DFT results

C4H16ClN8NpO6 [C2/c]; r2SCAN+rVV10; calculated band gap 2.03 eV
Ca2Au5Ga2 [P4/mmm]; r²SCAN; calculated band gap 0.00 eV
Ca6Pt5 [Immm]; r²SCAN; calculated band gap 0.00 eV
Ag2RuO4 [Pnma]; r²SCAN; calculated band gap 0.61 eV